Calculated properties

## wurtzite GaP in P63mc, neutral P vacancy, 36-atom cell, Ga-rich
PET-OMat-S (machine-learned potential) results
defect formation energy: 2.3 eV

## Hf2GeSiO8 in C2, neutral O vacancy (next to 1 Ge), 24-atom cell, from the pure elements
DFT (PBEsol) results
defect formation energy: 3.8 eV

## Ge2SiC in P-4m2, No. 115, neutral germanium antisite on the silicon site, 32-atom cell, from the pure elements
DFT (PBEsol) results
defect formation energy: 0.1 eV

## ZrS2 in P-3m1, neutral Cu interstitial, under -4.5% of biaxial strain in the (0001) plane, 27-atom cell, S-rich
DFT-LDA results
remark: doubtful: it includes the strain energy of another functional's geometry
defect formation energy: -0.5 eV

## GeC in R3m, neutral Ge vacancy (site 4 of 5), 30-atom cell, Ge-rich
MACE-MPA-0 (machine-learned potential) results
defect formation energy: 4.8 eV

## Ge in P43212, neutral Ge vacancy (site 1 of 2), 24-atom cell, from the pure elements
PET-MAD-S 1.6 (machine-learned potential) results
defect formation energy: 2.0 eV

## Mg5ZnCdSe7 in Imm2, neutral Mg vacancy (site 3 of 5), 28-atom cell, from the pure elements
r2SCAN meta-GGA results
defect formation energy: 4.7 eV

## Hf2CO in R-3m, neutral Hf vacancy, 28-atom cell, from the pure elements
SevenNet-0 (machine-learned potential) results
defect formation energy: 1.7 eV

## SrGa2H2 in P-3m1, No. 164, neutral gallium vacancy, 40-atom cell, from the pure elements
MACE-MPA-0 (machine-learned potential) results
defect formation energy: 1.8 eV

## PbSnBr2I2 in R3m, No. 160, neutral iodine vacancy (next to 3 Sn), 24-atom cell, from the pure elements
PBE+D3(BJ) results
defect formation energy: 2.7 eV

## tetragonal WSi2 in I4/mmm, No. 139, neutral interstitial hydrogen atom, 27-atom cell, from the pure elements
PET-MAD-S 1.6 (machine-learned potential) results
defect formation energy: 1.6 eV

## YAl3O6 in R3, No. 146, neutral aluminum vacancy (site 2 of 3), 40-atom cell, from the pure elements
MACE-MPA-0+D3(BJ) (machine-learned potential) results
defect formation energy: 10.7 eV

## ordered Ta0.5Nb0.5C in P4/mmm, No. 123, neutral tantalum vacancy, 32-atom cell, from the pure elements
DFT (PBEsol) results
remark: doubtful
defect formation energy: 4.8 eV

## Ca2ZnN2 in I4/mmm, No. 139, neutral zinc antisite on the calcium site, 25-atom cell, from the pure elements
DFT (PBEsol) results
defect formation energy: 3.0 eV

## zinc-blende GaSb in F-43m, neutral Ga vacancy, 32-atom cell, Sb-rich
r²SCAN+D4+SOC results
remark: doubtful: it includes the strain energy of another functional's geometry
defect formation energy: 2.1 eV

## TiHfCN in R3m, No. 160, neutral hafnium vacancy, 28-atom cell, from the pure elements
DFT (PBE) results
defect formation energy: 5.2 eV

## InAlPSb in R3m, neutral P vacancy, 28-atom cell, from the pure elements
r2SCAN meta-GGA results
defect formation energy: 3.2 eV

## ordered Hf0.25Zr0.75O2 in Pmm2, No. 25, neutral zirconium vacancy (site 2 of 2), 24-atom cell, from the pure elements
MACE-MPA-0 (machine-learned potential) results
defect formation energy: 15.2 eV

## InAlAs2 in R3m, neutral As vacancy (next to 1 Al and 3 In), 32-atom cell, from the pure elements
SevenNet-l3i5 (machine-learned potential) results
defect formation energy: 1.9 eV

## ordered AlP0.5As0.5 in Cm, No. 8, neutral phosphorus vacancy (site 3 of 3), 36-atom cell, from the pure elements
SevenNet-0 (machine-learned potential) results
defect formation energy: 3.7 eV

## ordered Ge0.4Si0.6C in P3m1, No. 156, neutral carbon antisite on the germanium site (site 1 of 2), 40-atom cell, from the pure elements
MACE-MPA-0 (machine-learned potential) results
defect formation energy: 2.6 eV

## MoRu2Ir2Al4 in P3m1, No. 156, neutral aluminum vacancy (next to 6 Al and 4 Ir), 36-atom cell, from the pure elements
rev-vdW-DF2 results
remark: doubtful: it includes the strain energy of another functional's geometry
defect formation energy: 1.2 eV

## Li in Im-3m, neutral Li interstitial, 54-atom cell, from the pure elements
SevenNet-l3i5 (machine-learned potential) results
defect formation energy: 0.5 eV

## Nb3WC4 in Pm-3m, No. 221, neutral niobium antisite on the tungsten site, 32-atom cell, from the pure elements
SevenNet-l3i5 (machine-learned potential) results
defect formation energy: -1.7 eV

## SC16 GaAs, neutral arsenic vacancy, 32-atom cell, As-rich
optB86b-vdW results
remark: doubtful: it includes the strain energy of another functional's geometry
defect formation energy: 1.9 eV

## ordered Zr0.25Ti0.75O2 in Pm, No. 6, neutral oxygen vacancy (site 8 of 8), 24-atom cell, from the pure elements
r²SCAN+rVV10 results
remark: doubtful: it includes the strain energy of another functional's geometry
defect formation energy: 5.6 eV

## ordered Ga0.8Al0.2Sb in Cm, No. 8, neutral antimony antisite on the gallium site (site 3 of 4), 30-atom cell, from the pure elements
DFT (PBE) results
remark: doubtful
defect formation energy: 1.6 eV

## B2 TiRu in Pm-3m, neutral Ti vacancy, 32-atom cell, Ru-rich
DFT (PBE) results
defect formation energy: 2.4 eV

## In2GaAlN4 in P3m1, No. 156, neutral aluminum vacancy, 32-atom cell, from the pure elements
DFT-LDA results
remark: doubtful: it includes the strain energy of another functional's geometry
defect formation energy: 8.6 eV

## CuInSn2P4 in I-4, No. 82, neutral tin antisite on the copper site, 32-atom cell, from the pure elements
PW91 results
remark: doubtful: it includes the strain energy of another functional's geometry
defect formation energy: 3.2 eV

## Ge5Si3 in P3m1, neutral Ge vacancy (site 5 of 5), 32-atom cell, Si-rich
MACE-MPA-0 (machine-learned potential) results
defect formation energy: 2.6 eV

## GaSc3O6 in R-3, No. 148, neutral scandium vacancy (site 1 of 2), 40-atom cell, from the pure elements
PET-OMat-S+D3(BJ) (machine-learned potential) results
defect formation energy: 13.9 eV